Within r²SCAN+rVV10 shifted to the HSE06 gap, Rb2CuMnS4 (space group Fddd) is found to have a long-wavelength index of refraction of 2.89, a high-frequency relative permittivity of 8.37, a n at 589 nm of 2.21, a Δn(λ → ∞) of 0.844, a birefringence at 589 nm of 0.386 and an E_onset (direct absorption, α = 1/μm) of 0.83 eV.
BaCr2Se4 (space group Pmmn) was studied in r²SCAN+rVV10, where its minimum Cr–Se interatomic distance equals 2.52 angstrom and its minimum Ba–Se interatomic distance equals 3.13 angstrom.
NaCd2F5 (space group Cmcm) was studied in r²SCAN+SOC, where its valence-band spin splitting equals 0.00 meV, its valence-band spin-splitting constant equals 0.00 eV Å, its conduction band spin-splitting energy equals 0.00 meV and its SOC-induced spin-splitting parameter α (conduction band) equals 0.00 eV Å.
Within r²SCAN shifted to the HSE06 gap, K3Y(BO3)2 (space group Pnnm) is found to have a long-wavelength index of refraction of 1.62, a high-frequency relative permittivity of 2.64, a n at 589 nm of 1.64, a Δn(λ → ∞) of 0.035, a birefringence at 589 nm of 0.036 and an Abbe value of 57.
Within r²SCAN+rVV10, Cs2HfI4Br2 (space group C2/m) is found to have an abs(CQ) for Hf of 1077 MHz, a Hf NQR frequency ν_NQR (highest line) of 231 MHz, an I-site Vzz of 25.3 ×10²¹ V/m², an asymmetry parameter of the electric field gradient at I of 0.25, an abs(CQ) for I of 422 MHz and an I NQR frequency ν_NQR (highest line) of 125 MHz.
Sc6SbP3S2 (space group C2/m) was studied in r²SCAN, where its reflectance at 450 nm equals 36 %, its reflectance at 550 nm equals 33 %, its reflectance at 633 nm equals 31 % and its reflectance at 650 nm equals 31 %.
Within r²SCAN, YSc2GeC (space group P4/mmm) is found to have an imaginary part of the dielectric constant due to interband transitions at 3 eV of 15 and an imaginary part of the dielectric constant due to interband transitions at 5 eV of 7.4.
TlSn2Br6 (space group C2/m) was studied in r²SCAN+rVV10, where its formation energy equals -0.77 eV/atom.
Within r²SCAN, ScAg4In (space group P6/mmm) is found to have a product of resistivity and electron mean free path along the least favourable axis of 18.9 ×10⁻¹⁶ Ω m².
Within r²SCAN, Ca4PdAg3 (space group P4/mmm) is found to have an unscreened plasma frequency of 5.51 eV, a root mean square (RMS) electron velocity on the Fermi surface of 6.83 ×10⁵ m/s, a ρ0λ product of 12.7 ×10⁻¹⁶ Ω m², a lowest free-carrier plasma energy of 5.40 eV, a maximum plasma energy ħω_p of 5.57 eV and a resistivity–mean free path product along the best axis of 12.1 ×10⁻¹⁶ Ω m².
Within r²SCAN, Ca2Pd3PtSn4 (space group P-4m2) is found to have a mean Bader charge on calcium atoms of 1.46 e, a mean Bader charge on palladium atoms of -0.93 e, a mean Bader charge on platinum atoms of -1.17 e and a mean Bader charge on tin atoms of 0.26 e.
Within r²SCAN, Ag13Al5 (space group Pm) is found to have a mean Bader charge on silver atoms of -0.39 e and a mean Bader charge on aluminum atoms of 1.01 e.